DFT results

[HSEsol] NbNi₂ (#227): density of electronic states g(E) within roughly 0.2 eV on either side of the Fermi level = 1.353 states/eV per atom
[r2SCAN] CrNi2PtN (P4/mmm): magnetic moment per atom = 0.77 μB per atom
[HSE06] RbFeSe₂ (#15), +1.6% (010) biaxial strain, out-of-plane dimension fixed: computed band gap Eg = 2.17 eV
[r2SCAN] Mg₃ZnO₄ (#156), -2% axial strain in the [0001] direction: total energy per atom referenced to zero strain = 2.508 meV per atom, σ_uniaxial (tensile > 0) = -3.244 GPa